[rev-vdW-DF2//r²SCAN+rVV10] Si(001)-(2×1) with SB steps having rebonded edges and H passivation away from the reaction site, reaction GeCl2(g) → GeCl2* (addition to dangling bonds; the Ge atom bridges the two sites) at the two atoms of the upper terrace's last dimer (bare Si and bare Si), periodic surface cell, 4.73 nm² (remark: not checked against measurements; one of the step's bonds has already formed): binding energy before reaction (negative if bound) = -1.29 eV
[RPBE//r²SCAN+rVV10] α-cristobalite SiO2(101) with 4.9 single Si-OH groups per nm², reaction O-MoCl2(OH)2* + H2O → O-MoCl(OH)3* + HCl (co-reactant's ligand exchange; following O-H* + MoCl5 → O-MoCl4* + HCl and then O-MoCl4* + H2O → O-MoCl3(OH)* + HCl and then O-MoCl3(OH)* + H2O → O-MoCl2(OH)2* + HCl; the grafted Mo is bonded to one O of the surface), periodic surface cell, 1.63 nm² (remark: not checked against measurements): binding energy before reaction (negative if bound) = -0.23 eV, E(separated products, best site found) − E(separated reactants) = 0.26 eV
[HSE06-D3(BJ)//r²SCAN+rVV10] H-covered Si(001)-2×1, reaction SiH4(g) + H* → SiH3* + H2(g) (exchange with a surface group; the two bonds swap partners) at a surface Ge atom next to Ge, 2.36 nm² cell (remark: not checked against measurements): binding energy before reaction (negative if bound) = -0.29 eV, reaction energy after desorption of the gaseous product, relative to the separated reactants = -0.39 eV, energy change from separated reactants to products still adsorbed on the surface = -0.43 eV, energy cost of desorbing the gaseous product from the surface = 0.04 eV
[HSE06-D3(BJ)//r²SCAN+rVV10 with a ωB97M-V cluster correction] F-Ge(100) surface (2×1, 1 F on each dimer atom), etch step (*Ge)2GeF2 + HF(g) → (*Ge)GeF3 + *GeH (HF breaking the Ge-Ge back bond; once the site has reacted with 1 F2), supercell cross-section 1.28 nm² (remark: not checked against measurements): binding energy of the reactant to the surface (negative if bound) = -0.49 eV, product energy relative to the separated reactants = -0.02 eV
[rev-vdW-DF2//r²SCAN+rVV10] Si3N4(0001) (beta phase) with surface concentrations of 6.0 × 10¹⁴ F/cm² and 6.0 × 10¹⁴ NH/cm², etch step (*N)SiF3 + CHF3(g) → *N(CHF2) + SiF4(g) (CHF3 breaking the last Si-N back bond; once the site has reacted with 2 HF), 1.50 nm^2 surface supercell (remark: not checked against measurements): initial-state adsorption energy E_ads (negative values indicate binding) = -0.29 eV, ΔEr from isolated reactants to desorbed products = -0.46 eV, best-site net reaction energy including product desorption, relative to the separated reactants = -0.68 eV, reaction energy with products still adsorbed, relative to the separated reactants = -0.70 eV
[rev-vdW-DF2//r²SCAN+rVV10] hydroxylated m-ZrO2(001) with 7.5 bridging OH groups per nm², reaction O-H* + AlMe2(OiPr) → O-AlMe(OiPr)* + CH4 (first ligand exchange), periodic surface cell, 1.07 nm² (remark: not checked against measurements): binding energy before reaction (negative if bound) = -2.32 eV, reaction energy after desorption of the gaseous product, relative to the separated reactants = -2.47 eV, E(separated products, best site found) − E(separated reactants) = -3.82 eV, energy change from separated reactants to products still adsorbed on the surface = -2.63 eV, energy cost of desorbing the gaseous product from the surface = 0.16 eV
[ωB97M-V//r²SCAN+rVV10] bilayer-stepped 4H-SiC(0001), otherwise H-saturated, reaction SiH3CH3(g) → SiH2CH3* + H* (dissociative adsorption; SiH2CH3 goes to the C atom and H to the Si atom) at an atom of a step's edge and a top atom bonded to it (bare C and bare Si), periodic surface cell, 2.62 nm² (remark: not checked against measurements): binding energy before reaction (negative if bound) = -0.69 eV, reaction energy from separated reactants to product = -2.81 eV
[rev-vdW-DF2//r²SCAN+rVV10] OH-terminated α-Al2O3(0001) with a bridging-OH coverage of 15.3 per nm², reaction O-H* + SiPh(OMe)3 → O-SiPh(OMe)2* + MeOH (first ligand exchange), periodic surface cell, 1.37 nm² (remark: not checked against measurements): binding energy before reaction (negative if bound) = -1.01 eV, reaction energy after desorption of the gaseous product, relative to the separated reactants = -0.45 eV, E(separated products, best site found) − E(separated reactants) = -0.63 eV, energy change from separated reactants to products still adsorbed on the surface = -1.19 eV, energy cost of desorbing the gaseous product from the surface = 0.74 eV
[HSE06-D3(BJ)//r²SCAN+rVV10] clean monoclinic HfO2(001) surface, etch step CHF3(g) → CHF2 (on 1 Hf and 1 O) + F (on 2 Hf) (CHF3 breaking its C-F bond), 1.06 nm^2 surface supercell (remark: not checked against measurements; the surface is metastable, as it has a lower form): initial-state adsorption energy E_ads (negative values indicate binding) = -0.51 eV, reaction energy relative to the separated reactants = -3.06 eV
[RPBE//r²SCAN+rVV10] fluorinated rutile SnO2(110), with 9.3 F per nm², ligand transfer F* + BCl3 → Cl* + BFCl2, which hands Cl to a top Sn atom (originally bonded to 5 O and 1 F), 1.29 nm² cell (remark: not checked against measurements; sensitive to the slab's thickness): initial-state adsorption energy E_ads (negative values indicate binding) = 0.24 eV, ΔEr from isolated reactants to desorbed products = -0.62 eV, reaction energy with products still adsorbed, relative to the separated reactants = -0.47 eV, desorption energy of the gaseous reaction product = -0.14 eV